Calculated properties

AgAs2 (001) [P21/c] (15.4 Å film) was studied in r2SCAN+D3(BJ), where its electron affinity (EA) equals 4.79 eV.
Within DFT-r2SCAN, KIBr2 (10-10) [R-3m] (9.1 Å film) is found to have an electron affinity (EA) of 4.40 eV.
wurtzite-derived orthorhombic ZnSnN2 (100) [Pna21] (8.8 Å film) was studied in LAK, where its electron affinity (EA) equals 4.81 eV.
LaTaO4 (001) [I41/a] (11.5 Å film) was studied in DFT-HSE06, where its electron affinity (EA) equals 1.95 eV.